Computed values

Mg8Pd9Sn8 (F-43m), (110)-oriented surface by r2SCAN -> surface formation energy 1.00 J/m²
Ga4Si3O12 (I-42d), (110)-oriented surface by r2SCAN -> surface formation energy 1.60 J/m²
TlCuO (I-4m2), (110)-oriented surface by r²SCAN+U -> surface formation energy 0.23 J/m²
WO3 (tungsten trioxide) (P6), (10-10)-oriented surface by r²SCAN+U -> surface formation energy 0.50 J/m²
NaSc3S4 (R-3m), (0001)-oriented surface by r²SCAN+rVV10 -> surface formation energy 0.82 J/m²
HfCu (P4/nmm), (102)-oriented surface by r2SCAN -> surface formation energy 1.97 J/m²
Sr2CaTi3Pd6Sb6 (Fdd2), (131)-oriented surface by r2SCAN (remark: may be polar) -> surface formation energy 0.96 J/m²
YbW4C4 (I4/m), (120)-oriented surface by r2SCAN -> surface formation energy 2.41 J/m²
Ti2Fe7Al2Si (Immm), (001) surface by r2SCAN -> surface formation energy 2.29 J/m²
SnPo (Fm-3m), (111)-oriented surface by r²SCAN+rVV10 -> surface formation energy 0.40 J/m²
SrBrF3 (P-6m2), (10-10)-oriented surface by r2SCAN -> surface formation energy 0.31 J/m²
ramsdellite titanium dioxide, (210)-oriented surface by r2SCAN -> surface formation energy 0.72 J/m²; vs experiment: TiO2 (rutile, P42/mnm): mean surface energy 2.2 J/m² (anhydrous surface)
CoNiBe2 (P4/mmm), (221) surface, no spin by r2SCAN -> surface formation energy 3.15 J/m²
Sc3TcC4 (Immm), (001)-oriented surface by r2SCAN -> surface formation energy 1.84 J/m²
Sn2GeO6 (P4_2/mnm), (201)-oriented surface by r2SCAN -> surface formation energy 1.43 J/m²
CeOBr2 (P63/mmc), (0001) surface by r²SCAN+rVV10 -> surface formation energy 0.13 J/m²
MgTa4O11 (C2), (110)-oriented surface by r2SCAN -> surface formation energy 1.17 J/m²
Co3Mn10N13 (C2/m), (001)-oriented surface by r2SCAN -> surface formation energy 1.51 J/m²
CoIrSe3 (P2_1/c), (012)-oriented surface, no spin by r²SCAN+rVV10 -> surface formation energy 1.16 J/m²
AuSbTe (C2/m), (001) surface by r²SCAN+rVV10 -> surface formation energy 0.48 J/m²
Cu2HgSiSe3S (Cm), (11-1) surface by r2SCAN -> surface formation energy 0.40 J/m²
PoTe (P3_221), (11-21)-oriented surface by r²SCAN+rVV10 -> surface formation energy 0.36 J/m²
Sb3AsO6 (R-3m), (10-14) surface by r²SCAN+rVV10 -> surface formation energy 0.26 J/m²
LiTiO2 (P-4m2), (110)-oriented surface by r2SCAN -> surface formation energy 0.96 J/m²